Simulation summary

- amorphous In-Ga-Zn oxide (In:Ga:Zn = 1:2:1), Ga atom (bonded to 4 O; 3.93 Å from the defect) at interstitial H (charge -1; as a hydroxyl; nearest metals Zn at 2.3 Å, Zn at 2.4 Å, Ga at 2.5 Å, In at 2.7 Å and In at 3.0 Å): LAK on r2SCAN geometries (remark: such values missed their lab check; a learned potential made the glass; metals trap two of the electrons, and in HSE06 such forms are almost never as stable as charge +1) quadrupole coupling C_Q of ⁷¹Ga 6.3 MHz
- amorphous InGaZnO4, Ga atom (neighbours O at 1.82, 1.83 and 1.84 Å; H at 1.60 Å; nearest metal Ga at 2.84 Å; 1.6 Å from the defect) at an O vacancy holding one H (charge -1; as H on metal; the missing O was bonded to 1 Ga and 2 Zn; nearest metals Zn at 1.9 Å, Ga at 2.0 Å, Zn at 2.1 Å, Ga at 2.6 Å and Zn at 2.9 Å): HSE06 on r2SCAN geometries (remark: such values missed their lab check; a learned potential made the glass; metals trap two of the electrons, and in HSE06 such forms are almost never as stable as charge +1; includes a lasting rearrangement of the glass) quadrupole coupling C_Q of ⁷¹Ga -8.1 MHz, field-gradient asymmetry η 0.46
- amorphous In-Ga-Zn oxide (In:Ga:Zn = 1:3:2), Ga atom (bonded to 4 O at 1.81 to 1.89 Å), defect-free, quenched sample 5: HSE06 on r2SCAN geometries (remark: such values missed their lab check; a learned potential made the glass) quadrupole coupling C_Q of ⁷¹Ga 21.8 MHz
- amorphous Ga-Zn oxide (Ga:Zn = 5:1), Ga atom (neighbours O at 1.83, 1.85, 1.88 and 2.03 Å; nearest metal Ga at 3.01 Å; 2.77 Å from the defect) at an O vacancy (charge +2; the missing O was bonded to 3 Ga and 1 Zn; nearest metals Ga at 2.1 Å, Ga at 2.3 Å, Ga at 2.8 Å, Zn at 2.9 Å and Ga at 3.1 Å): HSE06 on r2SCAN geometries (remark: such values missed their lab check; a learned potential made the glass; includes a lasting rearrangement of the glass) quadrupole coupling C_Q of ⁷¹Ga 31.2 MHz, field-gradient asymmetry η 0.26
- amorphous In-Ga-Zn-O (In:Ga:Zn = 1:1:2), Ga atom (bonded to 4 O; 2.37 Å from the defect) at interstitial H (charge -1; as a hydroxyl; nearest metals Ga at 2.4 Å, In at 2.7 Å, In at 2.8 Å, Zn at 3.0 Å and In at 3.0 Å): LAK on r2SCAN geometries (remark: such values missed their lab check; a learned potential made the glass; it may ionize in a larger cell; metals trap two of the electrons, and in HSE06 such forms are almost never as stable as charge +1; includes a lasting rearrangement of the glass) quadrupole coupling C_Q of ⁷¹Ga -17.1 MHz
- amorphous In-Ga-Zn-O (In:Ga:Zn = 1:4:1), Ga atom (bonded to 5 O; to 6 O without the defect; 2.27 Å from the defect) at an O vacancy (charge +2; the missing O was bonded to 1 In and 2 Ga; nearest metals Ga at 2.1 Å, Ga at 2.3 Å, Ga at 2.5 Å, In at 2.9 Å and Ga at 2.9 Å): LAK on r2SCAN geometries (remark: such values missed their lab check; a learned potential made the glass) quadrupole coupling C_Q of ⁷¹Ga 7.9 MHz
- amorphous In-Ga-Zn oxide (In:Ga:Zn = 2:1:2), Ga atom (bonded to 5 O at 1.85 to 2.02 Å), defect-free, quenched sample 3: HSE06 on r2SCAN geometries (remark: such values missed their lab check; a learned potential made the glass; the sign means little, as η is near 1) quadrupole coupling C_Q of ⁷¹Ga -11.4 MHz
- amorphous In-Ga oxide (In:Ga = 1:2), Ga atom (bonded to 4 O; to 5 O without the defect; 2.11 Å from the defect) at an O vacancy (charge +2; the missing O was bonded to 4 Ga; nearest metals Ga at 2.1 Å, Ga at 2.1 Å, Ga at 2.1 Å, Ga at 2.2 Å and Ga at 3.3 Å): HSE06 on r2SCAN geometries (remark: such values missed their lab check; a learned potential made the glass) quadrupole coupling C_Q of ⁷¹Ga 18.6 MHz